First-principles data

| compound | case | theory | remark | result |
|---|---|---|---|---|
| amorphous indium gallium oxide with an atomic In:Ga ratio of 1:2 | Ga atom (neighbours O at 1.85, 1.85 and 1.89 Å; H at 1.55 Å; nearest metal Ga at 3.00 Å; 1.55 Å from the defect) at interstitial H (charge -1; as H on metal; nearest metals Ga at 1.5 Å, In at 2.7 Å, Ga at 2.8 Å, Ga at 3.5 Å and Ga at 3.6 Å) | HSE06 ΔSCF on r2SCAN geometries | not checked against measurements; a learned potential made the glass; usually not the lowest form at this charge; includes a lasting rearrangement of the glass; without the cell's charged background, about 0.2 eV higher per unit of positive charge | core-level Ga 2p binding-energy shift (relative to its element's mean in the defect-free film) -0.48 eV |
| amorphous Al2O3 on amorphous InGaZnO4 | Ga atom (bonded to 5 O at 1.86 to 2.00 Å; 2.7 Å from the defect's centre; 0.8 Å into the amorphous InGaZnO4 from the interface) at an O vacancy with added S (charge +6; 2.3 Å into the amorphous InGaZnO4 from the interface) in a stack | PBEsol ΔSCF on HSE06 geometries | atoms' shifts narrowly missed their lab check; one small model of the interface; includes a wider rearrangement of the stack; an unsure alignment; atoms move off their sites; the passivant doesn't stay bonded at the defect | core-level Ga 2p binding-energy shift (relative to the same atom without the defect) 1.18 eV; initial-state part of the Ga 2p shift (relative to the same atom without the defect) 1.16 eV; final-state (screening) part of the Ga 2p shift (relative to the same atom without the defect) 0.02 eV |
| Ga2O3 (amorphous) | Ga atom (with a share of the trapped electrons; neighbours O at 1.86, 1.94, 1.98 and 2.26 Å; nearest metal Ga at 2.53 Å; 1.81 Å from the defect) at an O vacancy with one H 3.0 Å away (charge -1; as H on metal; the missing O was bonded to 3 Ga; the metals nearest to the vacant site are Ga at 1.5 Å, Ga at 1.8 Å, Ga at 2.3 Å, Ga at 3.2 Å and Ga at 3.5 Å) | LAK ΔSCF on r2SCAN geometries | not checked against measurements; a learned potential made the glass; metals trap two of the electrons; without the cell's charged background, about 0.2 eV higher per unit of positive charge | core-level Ga 2p binding-energy shift (relative to its element's mean in the defect-free film) -0.31 eV |
| amorphous In-Ga-Zn-O (In:Ga:Zn = 1:4:1) | Ga atom (with a share of the trapped electrons; neighbours O at 1.92, 1.93, 2.11 and 2.11 Å; nearest metal Ga at 2.48 Å; 2.54 Å from the defect) at an O vacancy holding one H (charge -1; as H on metal; the missing O was bonded to 1 In and 3 Ga; nearest metals Ga at 1.8 Å, Ga at 2.0 Å, In at 2.5 Å, Ga at 2.5 Å and Ga at 3.1 Å) | HSE06 ΔSCF on r2SCAN geometries | not checked against measurements; a learned potential made the glass; metals trap two of the electrons, and in HSE06 such forms are almost never as stable as charge +1; without the cell's charged background, about 0.2 eV higher per unit of positive charge | core-level Ga 2p binding-energy shift (relative to its element's mean in the defect-free film) -0.73 eV |